Tb/β-Ga2O3(001) / r2SCAN / areal energy density of the interface: -5.77 J/m2
Nb3B4(001)/AlGaAs2(112) [zincblende (110)] Schottky contact / r2SCAN+rVV10 with HSE06 band edges (remark: this method failed a lab check: a barrier's change between two metals on one substrate) / Ec − EF at the interface: 1.04 eV / EF − Ev at the interface: 0.71 eV
Ba2PCl(10-14) grown on CdTe(100) / r2SCAN+rVV10 / W_sep: 0.83 J/m2 / d_min (film–substrate): 2.55 Å / potential step due to the interface dipole: -2.06 eV
YRh2(110) grown on TiCoSb(110) / r2SCAN+rVV10 / d_min (film–substrate): 2.35 Å / potential step due to the interface dipole: 0.03 eV
WP2/AlN(10-10) / r2SCAN with HSE06 band edges (remark: this method failed its lab check) / Ec − EF at the interface: 2.03 eV / EF − Ev at the interface: 3.58 eV
LaOBr(001) grown on Cu(100) / r2SCAN+rVV10 (remark: an idealized interface; this method failed its lab check) / inverse interface capacitance 1/Ci (ions frozen): 0.0 m²/F / ΔEOT (frozen ions): 0.0 Å
interface between Zr3V and a-HfO2 / r2SCAN with HSE06 band edges (remark: a learned potential made the glass; doubtful) / EF − Ev at the interface: 4.432 eV
P segregated at the SiO2/Si(110) interface on the Si site, abrupt interface model, 1.59×10¹⁴ atoms/cm² / HSE06 (remark: a nearly equal site gives another shift; includes band bending; an idealized interface; this method failed its lab check) / dopant-induced potential step at the SiO2/Si interface (positive when SiO2 bands rise relative to Si): -0.51 eV
a-Sc0.6Ti0.4O1.7 on a SiGe substrate / r2SCAN (remark: a learned potential made the glass; this method failed its lab check) / dielectric layer mass density: 3.516 g cm⁻³ / ε_inf (insulator): 4.293
interface between crystalline W3TaC4 and a-ZrO2 / r2SCAN with HSE06 band edges (remark: a learned potential made the glass; doubtful) / EF − Ev at the interface: 3.924 eV
Ir3Co on amorphous HfO2 / r2SCAN (remark: a learned potential made the glass; this method failed a lab check: effective work function on HfO₂) / effective work function of the metal on the dielectric: 4.687 eV
BiOCl(001) grown on RuO2(110) / r2SCAN+rVV10 (remark: an idealized interface; this method failed its lab check) / static (relaxed-ion) inverse interfacial capacitance: 2.1 m²/F / additional equivalent oxide thickness (EOT) including ionic relaxation: 0.7 Å
Lu3Si5 on Si(001), with segregated O / r2SCAN with HSE06 band edges (remark: this method failed its lab check) / Ec − EF at the interface: 0.05 eV / EF − Ev at the interface: 1.07 eV
Cu(001)/ScN(001) (rock salt type) / r2SCAN+rVV10 with HSE06 band edges / Ec − EF at the interface: -0.17 eV
NiAl(110)/HfO2(210) (polar orthorhombic hafnia structure) / r2SCAN+rVV10 / interfacial distance: 1.86 Å
CdTe(110) on FeAs2(010) / r2SCAN+rVV10 with HSE06 band edges / valence-band edge of CdTe above that of FeAs2: 0.06 eV / conduction-band edge of CdTe above that of FeAs2: 0.03 eV
TiRu/ZnO(000-1) / r2SCAN / areal energy density of the interface: -0.60 J/m2
BaMoO4(101) on hexagonal Si3N4(11-20) / r2SCAN+rVV10 with HSE06 band edges / valence-band edge of BaMoO4 above that of Si3N4: -2.81 eV / conduction-band edge of BaMoO4 above that of Si3N4: -3.08 eV
SrMoO4(001) on Sr3Ti2O7(001) / r2SCAN+rVV10 with HSE06 band edges / valence-band edge of SrMoO4 above that of Sr3Ti2O7: -2.08 eV / conduction-band edge of SrMoO4 above that of Sr3Ti2O7: -0.35 eV
NbRh3(111) grown on Te4O9(0001) / r2SCAN+rVV10 / d_min (film–substrate): 1.91 Å / potential step due to the interface dipole: 0.34 eV
K(110) on CaO(001) (rock salt structure) / r2SCAN+rVV10 / interfacial distance: 3.75 Å
Ir2Si/GaAs(001) / r2SCAN / areal energy density of the interface: 0.90 J/m2
Cd(0001)/YF3(010) (β-YF3 type) / r2SCAN+rVV10 with HSE06 band edges / Ec − EF at the interface: 3.34 eV
Pb(100) grown on V3Ge(100) / r2SCAN+rVV10 / W_sep: 2.24 J/m2 / d_min (film–substrate): 2.78 Å / interfacial contact potential: 0.06 eV
Cs(100) grown on cubic TaN(100) / r2SCAN+rVV10 / W_sep: 0.59 J/m2 / d_min (film–substrate): 3.03 Å / interfacial contact potential: -1.00 eV
a-B0.9Si0.1O1.55 on a GaN substrate / r2SCAN with hybrid band edges (remark: a learned potential made the glass; this method failed a lab check: barrier for electrons) / conduction band offset (barrier for electrons): 4.462 eV
ScRu on InGaP2(001) / r2SCAN with HSE06 band edges (remark: this method failed its lab check) / Ec − EF at the interface: 0.46 eV / EF − Ev at the interface: 1.27 eV
Cd0.625Mg0.375Te/CdSe0.25Te0.75 on CdTe(001) / HSE06 + spin-orbit coupling / conduction-band edge of CdSe0.25Te0.75 above that of Cd0.625Mg0.375Te: -0.578 eV / valence-band edge of Cd0.625Mg0.375Te above that of CdSe0.25Te0.75: -0.167 eV / theoretical bandgap of Cd0.625Mg0.375Te: 1.831 eV / theoretical bandgap of CdSe0.25Te0.75: 1.086 eV
substitutional Si on the Ge site at the GaAs/Ge(001) interface, 1.55×10¹⁴ atoms/cm² / HSE06 / E(impurity at interface) − E(impurity in bulk Ge): -0.07 eV / band line-up shift (GaAs minus Ge): -0.03 eV
interface between crystalline HfWC2 and a-HfO2, with 4.5 O/nm² at the interface / r2SCAN (remark: a learned potential made the glass; this method failed its lab check) / effective work function of the metal on the dielectric: 3.893 eV
CuAl on β-Ga2O3(001) / r2SCAN / areal energy density of the interface: -2.10 J/m2
CaNb2O6(100) on Au2O3(010) / r2SCAN+rVV10 with HSE06 band edges / valence-band edge of CaNb2O6 above that of Au2O3: -0.45 eV / conduction-band edge of CaNb2O6 above that of Au2O3: 2.34 eV